First-principles data

According to r²SCAN, ruthenium solute at the Σ11[11̄0](113) symmetrical tilt grain boundary in face-centered cubic rhodium (one solute atom per 0.84 nm²) (remark: this method missed its lab check) has a segregation energy from a substitutional site in bulk Rh (negative if bound) (most stable site) of -0.01 eV.